Computed values

Crystal	Space group	System	Theory	Remark	Result
F6 Li1 Na1 Zr1	P312	-	r2SCAN+D3(BJ)	doubtful	hole effective mass (harmonic mean over directions) 6.684 m0
TiNbSe4	P2/m	-	r2SCAN+D3(BJ)	-	volume 22 A^3/atom
Al4 S1 Te3	Cm	-	r2SCAN+D3(BJ)-ATM	-	hole effective mass (harmonic mean over directions) 0.502 m0; highest Γ-point phonon frequency of the simulation cell 452.2 cm-1; enthalpy of mixing ΔH_mix from the P3̄m1 end members AlTe and AlS 42.64 meV per atom
Fe1 Ni1 Pt2	P4/mmm	-0.75% uniaxial strain along [001]	EAM (force field)	-	lowest Γ-point phonon frequency excluding acoustic modes (imaginary reported as negative) 101.8 cm-1
Ta₃AlC₂ MAX phase	-	+1.5% uniaxial strain along [1-100]	GGA-PBEsol	-	average DOS within approximately ±0.4 eV of the Fermi level 0.215 states/eV per atom; E_strain 3.439 meV per atom; axial stress under uniaxial loading (tensile positive) 5.675 GPa
BaSrZnGe	R3m	-	PET-OMat-S (machine-learned potential)	-	heat of formation -0.4 eV per atom
As3 Hg1 Mg1 P1 Pb2	P1	-	GGA-PBEsol	-	bulk modulus B 49 GPa
Mg1 Pb2 S1 Se2	Imm2	-	r2SCAN meta-GGA	without LO-TO splitting	top zone-centre optical mode 217 cm-1
Fe1 Li1 O6 Sn2	R3	-	vdW-DF-cx+U	not the ground state	electron effective mass m* 2.04 m0
Ta3 V1 W4	Cmmm	-	r2SCAN+D3(BJ)-ATM	-	heat of formation -0.1 eV per atom
S1 Se3 Sn4	R3̄m	-3.6% uniaxial strain along [1-100]	PET-OMAD-S (machine-learned potential)	-	E_strain 3.563 meV per atom; axial stress under uniaxial loading (tensile positive) -1.254 GPa
Al1 Ga3 N4	P4̄3m	+1.6% uniaxial strain along [001]	MACE-MPA-0 (machine-learned potential)	-	E_strain 1.348 meV per atom; axial stress under uniaxial loading (tensile positive) 2.440 GPa